an extra He atom in amorphous Ta2N, mean over cells, no tunneling
functional: r2SCAN + harmonic transition-state theory
remark: not checked against measurements; a cell of the glass isn't fully settled; the settled glass's own saddles weren't calculated, which makes the barrier unsure; mostly host atoms move at a saddle, so the prefactor is poor; a most stable site has a host atom moved to another place, and a lower one may have been missed; one hop may have a higher saddle; for H in metallic glasses such barriers are mostly above the measured ones; a learned potential made the glass; may be off by several orders of magnitude
common logarithm of the diffusion coefficient D (m² s⁻¹) at 25 °C: -53.6
common logarithm of the diffusion coefficient D (m² s⁻¹) at 100 °C: -44.1
common logarithm of the diffusion coefficient D (m² s⁻¹) at 400 °C: -27.3

excess oxygen atom in a-Ti35Al15N50, neglecting quantum-mechanical tunneling, mean for the set of cells
functional: PBEsol + harmonic transition-state theory on rescaled r2SCAN geometries and vibrations
remark: not checked against measurements; the glass itself settled at a saddle, which makes this unsure; one hop may have a higher saddle; a most stable site has a host atom moved to another place, and a lower one may have been missed; leaves out a cell with no converged saddle; for H in metallic glasses such barriers are mostly above the measured ones; a learned potential made the glass; may be off by several orders of magnitude
common logarithm of the diffusion coefficient D (m² s⁻¹) at 25 °C: -59.6
common logarithm of the diffusion coefficient D (m² s⁻¹) at 100 °C: -49.0
common logarithm of the diffusion coefficient D (m² s⁻¹) at 400 °C: -30.1